DFT results

Q: What does r²SCAN+rVV10 give for the band of the symmetric Si-H stretch of SiH2 bonded to I and O (one mode per cell) at the reacting site before the step O-SiH2I* + H2O → O-SiH2(OH)* + HI (earlier: SiH2I2 binds at O-H and loses I as HI) on α-cristobalite SiO2(101) with 4.9 single silanols per nm² (1.6 nm² cell) (remark: such values missed their lab check in r2SCAN+rVV10)?
A: The vibrational frequency in the harmonic approximation is 2265 1/cm, the anharmonic frequency (Morse estimate) is 2187 1/cm and the harmonic freq. (deuterated, H → D) is 1619 1/cm.

Q: What does PBEsol at r²SCAN's lattice give for the Au–F complex (Au_Si–F_i) in silicon (charge 0, C1 symmetry, local vibrational mode: the only one found about its light atoms, mainly a stretch of Si-F) (remark: the ground state's spin is unsure; further local modes may be missing)?
A: The harmonic wavenumber for a supercell of 64 lattice sites with single-k-point sampling is 761 1/cm.

Q: What does r²SCAN+rVV10 give for the band of the symmetric N-C stretch of CH3 bonded to N (mixed with the rock of CH3 bonded to N; one mode per cell) at the reacting site after the step SiMe3(NMe2) → SiMe3* + NMe2* on bare monoclinic HfO2(-111) (1.3 nm² cell) (remark: such values missed their lab check in r2SCAN+rVV10; the product may have lower forms)?
A: The vibrational frequency in the harmonic approximation is 883 1/cm and the harmonic freq. (deuterated, H → D) is 793 1/cm.

Task: estimate the PBEsol at r²SCAN's lattice result for the C–C complex (C_N–C_Si) in beta-silicon nitride (P63/m) (charge 0, Cs symmetry, local vibrational mode: the 3rd highest of 3, in a phonon gap) (remark: its lab check passed, but had no case like this; may lie within the host's longitudinal optical band).
Answer: vibrational frequency in the harmonic approximation 752 1/cm

Task: estimate the RPBE at r²SCAN's lattice result for the C–O complex (C_Al–O_i) in alpha-alumina (R-3c) (charge +1, C1 symmetry, local vibrational mode: the 2nd highest of 4, shared by the defect's C and O) (remark: its lab check passed, but had no case like this).
Answer: vibrational frequency in the harmonic approximation 1039 1/cm

Task: estimate the r2SCAN result for the B–F complex (B_Si–F_C) in 4H-silicon carbide (4H polytype, charge 0, Cs symmetry, local vibrational mode: the 2nd highest of 2, mainly a stretch of Si-F, in a phonon gap) (remark: its lab check passed, but had no case like this).
Answer: vibrational frequency in the harmonic approximation 713 1/cm and harmonic wavenumber (¹³C in place of ¹²C at a nearby C) 701 cm-1

Q: What does ωB97X-D3(BJ) give for gaseous N2H2⁺ (doublet, cation of: diazene)?
A: The vibrational wavenumber in the harmonic approximation (mode 1 out of 6, lowest first) is 899 1/cm, the vibrational wavenumber in the harmonic approximation (mode 2 out of 6, lowest first) is 1013 1/cm, the vibrational wavenumber in the harmonic approximation (mode 3 out of 6, lowest first) is 1212 1/cm, the vibrational wavenumber in the harmonic approximation (mode 4 out of 6, lowest first) is 2049 1/cm, the vibrational wavenumber in the harmonic approximation (mode 5 out of 6, lowest first) is 3236 1/cm and the vibrational wavenumber in the harmonic approximation (mode 6 out of 6, lowest first) is 3253 1/cm.